First-principles data

1. LaMg3P3 (Pnma): r2SCAN+rVV10 total magnetic moment per atom 0.00 Bohr magnetons per atom
2. LAU-type SiO2 at 245 K and 3 bar, Kr alone: VASP (PBE-D3) diffusion barrier height 6.66 RT, log₁₀[K_H/(mmol g⁻¹ bar⁻¹)] 1.92
3. PbHfO3 (R3c), O vacancy: r2SCAN, against HSE06's band edges donor level below the CBM 1.27 eV, acceptor transition level relative to the valence band maximum 3.50 eV, trap depth of the deepest defect level, relative to the nearest band edge 1.27 eV
4. Pd7InPo2 (P4mm): r²SCAN total magnetic moment per atom 0.00 Bohr magnetons per atom
5. Ca2H2S3 (R-3m): GGA-PBEsol V/N 19.4 Å³ per atom
6. Fe Σ5(310) grain boundary co-doped with B and Y: our DFT code (PBE) interfacial energy of the grain boundary -1.26 J/m², grain-boundary segregation energy E_seg -2.21 eV per solute, grain boundary excess volume per unit area 1.25 Å
7. Ta2Ni3Si (P63/mmc): r²SCAN crystallographic density D_x 12.21 g/cc, formation energy with respect to competing phases 19 meV per atom, cohesive energy (E_coh) 6.26 eV/atom, D(E_F) 0.58 per eV per atom
8. NbSnSb (Fmmm): r2SCAN+rVV10 V/N 21.9 Å³ per atom
9. ZnNiF6 (R-3): r2SCAN's bands and phonons, by Fröhlich's formula Fröhlich parameter max(α_e, α_h) with r²SCAN phonons 4.7
10. Hf6Hg4C5 (R-3m): r²SCAN ΔE_f -0.77 eV/atom
11. ZrAlSi (I41/amd), (1 1 0) face: r²SCAN E_vac − E_F 3.83 eV
12. CH3/SiH3-functionalized Ge(111) surface (coverages of ⅔ and ⅓, respectively) at a strain of +1.2%: our DFT code (LDA) (remark: counted from the hydrogen-terminated face) surface stress change -0.0761 N/m
13. Pb2OF2 (P42/nmc): r2SCAN (on a learned potential's structures, which DFT didn't relax again where its forces were small, with any size correction from that potential's own relaxations) fluorine vacancy migration energy for three-dimensional diffusion 0.41 eV
14. cubic antiperovskite Ca3SbN, (1 0 0) face: r2SCAN+rVV10 (remark: may be polar) surface energy 1.16 J/m²
15. Lu2HgS4 (P2/c): r2SCAN+rVV10 theoretical band gap 2.59 eV
16. θ-CuAl2 (I4/mcm): r²SCAN ΔE_f -0.16 eV/atom; vs experimental value: formation enthalpy -9.75 kcal/mol, or -0.141 eV/atom (298 K)